DFT results

Formula & Symmetry & Case & Theory & Remark & Result \\
\hline
monoclinic TiSnS$_2$Se$_2$ & Cm & arsenic on the sulfur site (As$_\text{S}$) (site 3 of 3), 1 in 12 & GGA-PBEsol & - & substitution energy 1.3 eV \\
tetragonal Li$_2$Ag$_2$TiS$_4$ & I-42m & antimony on the titanium site (Sb$_\text{Ti}$), 1 in 4 & r2SCAN+D3(BJ)-ATM & - & substitution energy 5.9 eV \\
tetragonal MoSn$_2$O$_6$ & P4$_2$/mnm & - & LDA & doubtful: the moment doesn't fit the electron count, so bands are partly filled on this k-mesh & max. atomic spin moment m$_s$ 0.984 μ_B \\
1T-PdSe2 & P-3m1 & - & r²SCAN & - & DOS within ~0.2 eV of E$_F$ 0.377 states/eV per atom; mean Fermi velocity ⟨v$_F$⟩ 4.976 10⁵ m/s \\
tetragonal Mn$_3$Co$_4$Ga (100) & I4/mmm & 9.9 Å film & GGA-PBEsol & - & work function φ 4.8 eV \\
FeCo2Ga & Fm-3m & Zn substituting for Fe, 1 in 8 & PBEsol+DMFT & - & highest long-lived on-site d-electron moment in the paramagnetic (PM) phase 2.570 μ_B; maximum instantaneous local moment of a d shell 2.778 μ_B \\
rhombohedral LaYBiTe (11-20) & R3m & 4.5 Å film & r2SCAN+SOC & doubtful: it includes the strain energy of another functional's geometry & surface energy per unit area 0.8 J/m2 \\
tetragonal RuNiCuAl$_2$ (110) & I4mm & 4.2 Å film & HSE & doubtful: it includes the strain energy of another functional's geometry & surface energy per unit area 2.1 J/m2 \\
MnFePt4Ga2 & P4/mmm & Os substituting for Fe, 1 in 4 & GGA-PBEsol & - & substitution energy 1.7 eV \\
D019 MoCo$_3$ & P6$_3$/mmc & - & SOGGA & - & DOS within ~0.4 eV of E$_F$ 0.896 states/eV per atom; spin polarization near E$_F$ -1.85 %; max. atomic spin moment m$_s$ 0.305 μ_B \\
MgZnSn & Cmc21 & Co substituting for Zn, 1 in 8 & r²SCAN & - & cell length a 4.421 Å; b-axis length 7.674 Å; unit-cell parameter c 7.305 Å; average distance from the dopant site to its 7 nearest neighbors 2.599 Å; atomic volume change ΔΩ/Ω$_0$ -2.234 % \\
hexagonal Ag$_3$Cu & P6$_3$/mmc & - & GGA-PBEsol & - & DOS within ~0.2 eV of E$_F$ 0.313 states/eV per atom \\
orthorhombic Ba$_2$CuZn$_3$Sn$_4$ & C222 & aluminum on the tin site (Al$_\text{Sn}$) (site 1 of 3), 1 in 12 & r²SCAN & - & cell length a 6.657 Å; b-axis length 6.619 Å; unit-cell parameter c 11.23 Å; average distance from the dopant site to its 4 nearest neighbors 2.706 Å; atomic volume change ΔΩ/Ω$_0$ -1.252 % \\
Sc2Se3 & R-3c & - & HSE & - & cell volume per atom 24 Å³ per atom \\
orthorhombic SrYCuSeTe$_2$ & Cmcm & - & r²SCAN & - & cell length a 4.286 Å; b-axis length 14.39 Å; unit-cell parameter c 10.80 Å; calculated density 5.727 g cm⁻³; avg. NN distance r$_{NN}$ 2.730 Å; avg. distance from Se to its 2 NNs 2.543 Å \\
tetragonal MgCd$_2$HgSe$_4$ & I-42m & silver on the magnesium site (Ag$_\text{Mg}$), 1 in 4 & PET-OMAD-S (machine-learned potential) & - & substitution energy 2.7 eV \\